Simulation summary

MACE-MPA-0 (machine-learned potential) gives Ti5W (space group P6/mmm) a volume of 16.4 Å³ per atom.
DFT-r2SCAN gives HfZrPt12In2 (space group I4/mmm) (+4.5% biaxial strain in the (110) plane) a volume of 16.7 Å³ per atom.
CHGNet 0.3.0 (machine-learned potential) predicts that the In-Ta-Bi compound InTa3Bi5 (space group No. 191) ((10-10)-plane biaxial strain: -2%) has a volume of 28.3 Å³ per atom.
DFT (LDA) predicts that HfPt2S6 (space group P-31m) has a volume of 19.6 Å³ per atom.
DFT-PBEsol predicts that the Ru-Sn compound RuSn8 (space group No. 189) has a volume of 24.8 Å³ per atom.
MACE-MPA-0 (machine-learned potential) gives the Pt-Ag-In compound PtAg4In (space group No. 187) a volume of 18.5 Å³ per atom.
DFT-r2SCAN predicts that Zn4SSePo2 (space group I-42m) (+3% uniaxial strain along [110]) has a volume of 26.3 Å³ per atom.
DFT-r2SCAN predicts that potassium silver oxide (KAgO2) (space group No. 15) has a volume of 19.7 Å³ per atom.